Simulation summary

tetragonal GaPdRh (I4mm), neutral point defect $\mathrm{Pd_{Ga}}$, 27-atom supercell | r2SCAN meta-GGA (remark: doubtful: the result may have an error that comes from the set-up or the analysis) | average outward breathing displacement of the defect's nearest neighbours: 0.017 angstrom
Hf4Zr3N7 (C2/m), neutral Zr vacancy (site 1 of 2), 42-atom cell | r2SCAN meta-GGA | average outward breathing displacement of the defect's nearest neighbours: 0.056 angstrom | largest displacement of a host atom: 0.090 angstrom
Pd12Sn3Bi (P4/mmm), neutral Sn-on-Pd antisite (site 4 of 5), 32-atom cell | r2SCAN meta-GGA | average outward breathing displacement of the defect's nearest neighbours: 0.050 angstrom | largest displacement of a host atom: 0.249 angstrom
orthorhombic AlMnScS$_{4}$ (Imma), neutral point defect $\mathrm{Sc_{Mn}}$, 28-atom supercell | r2SCAN meta-GGA | average outward breathing displacement of the defect's nearest neighbours: 0.006 angstrom | largest displacement of a host atom: 0.050 angstrom
orthorhombic LaAsS (Pnma), neutral point defect $\mathrm{V_{La}}$, 48-atom supercell | r2SCAN meta-GGA | average outward breathing displacement of the defect's nearest neighbours: 0.027 angstrom | largest displacement of a host atom: 0.621 angstrom
orthorhombic Al$_{3}$Pt (Cmcm), neutral point defect $\mathrm{V_{Al}}$ (12-fold site), 32-atom supercell | r2SCAN meta-GGA | average outward breathing displacement of the defect's nearest neighbours: -0.028 angstrom | largest displacement of a host atom: 0.154 angstrom
cubic Mo$_{2}$NbTi (Fm$\bar{3}$m), neutral point defect $\mathrm{V_{Ti}}$, 32-atom supercell | r2SCAN meta-GGA | average outward breathing displacement of the defect's nearest neighbours: -0.100 angstrom | largest displacement of a host atom: 0.100 angstrom
trigonal Sn$_{4}$Cu$_{3}$Au (P$\bar{3}$m1), neutral point defect $\mathrm{V_{Sn}}$ (site 2 of 4), 48-atom supercell | r2SCAN meta-GGA | average outward breathing displacement of the defect's nearest neighbours: 0.030 angstrom | largest displacement of a host atom: 0.089 angstrom
trigonal Hf$_{3}$S$_{4}$Te$_{2}$ (P$\bar{3}$m1), neutral point defect $\mathrm{V_{Te}}$, 36-atom supercell | r2SCAN+D3(BJ) | average outward breathing displacement of the defect's nearest neighbours: -0.014 angstrom | largest displacement of a host atom: 0.061 angstrom
trigonal PtZr$_{6}$Ge$_{2}$ (P31m), neutral point defect $\mathrm{Pt_{Zr}}$ (4-fold site), 27-atom supercell | r2SCAN meta-GGA | average outward breathing displacement of the defect's nearest neighbours: 0.023 angstrom | largest displacement of a host atom: 0.125 angstrom
triclinic ordered TaW$_{0.5}$Mo$_{0.5}$Se$_{4}$ (P1), neutral point defect $\mathrm{W_{Se}}$ (site 5 of 8), 24-atom supercell | r2SCAN+rVV10 | average outward breathing displacement of the defect's nearest neighbours: -0.117 angstrom | largest displacement of a host atom: 0.144 angstrom
triclinic ordered In$_{0.125}$Ga$_{0.875}$As$_{0.25}$Sb$_{0.75}$ (P1), neutral point defect $\mathrm{V_{Ga}}$ (site 6 of 7), 32-atom supercell | r2SCAN meta-GGA | average outward breathing displacement of the defect's nearest neighbours: -0.226 angstrom | largest displacement of a host atom: 0.384 angstrom
K2Li3I5 (C2/m), neutral K vacancy, 30-atom cell | r2SCAN meta-GGA | average outward breathing displacement of the defect's nearest neighbours: 0.058 angstrom | largest displacement of a host atom: 0.161 angstrom
monoclinic Sn$_{4}$Ag$_{2}$Ni$_{3}$Pd$_{3}$ (P2/m), neutral point defect $\mathrm{V_{Pd}}$ (14-fold site), 24-atom supercell | r2SCAN meta-GGA | average outward breathing displacement of the defect's nearest neighbours: -0.027 angstrom | largest displacement of a host atom: 0.143 angstrom
monoclinic ordered Ge$_{2.75}$Si$_{0.25}$C (Pm), neutral point defect $\mathrm{V_{Ge}}$ (site 7 of 11), 48-atom supercell | r2SCAN meta-GGA | average outward breathing displacement of the defect's nearest neighbours: -0.474 angstrom | largest displacement of a host atom: 0.677 angstrom
monoclinic Co$_{5}$FeMn$_{2}$B$_{4}$ (Cm), neutral point defect $\mathrm{V_{Co}}$ (site 2 of 5), 36-atom supercell | DFT (PBEsol) | average outward breathing displacement of the defect's nearest neighbours: -0.033 angstrom | largest displacement of a host atom: 0.086 angstrom